Simulation summary

We ran rev-vdW-DF2 on TiRuPtAl (P4mm) and found that its density of states within about 0.4 eV of the Fermi level is 0.620 states/eV per atom.

We ran PBEsol on a Nb_Ti center (14-fold site) in Ti₂Pt₂Cu₂InAl (P-4m2) (substituted fraction x = 1/8) and found that its density of states within about 0.4 eV of the Fermi level is 0.397 states/eV per atom.

We ran r2SCAN on the (11-20) surface of CdZn3Se2Te2 (R3m) (4.2 Å film) and found that its calculated band gap is 2.66 eV.

When the NiSbO₂(110) surface (C222₁) (film 8.8 angstroms in thickness) is calculated with PBEsol, the net moment is 0.25 μB per atom.